Simulation summary

Within r²SCAN, initial state alone, SrPt3P (space group P4/nmm) (element: Pt) is found to have a mean initial-state EB(Pt 4f7/2) of 70.98 eV and a span of 4f7/2 core-level energies over all platinum sites without final-state effects of 0.45 eV.
Mg2PtSi (space group P63/mmc) (element: Pt) was studied in r²SCAN, initial state alone, where its mean initial-state EB(Pt 4f7/2) equals 72.33 eV and its span of 4f7/2 core-level energies over all platinum sites without final-state effects equals 0.00 eV.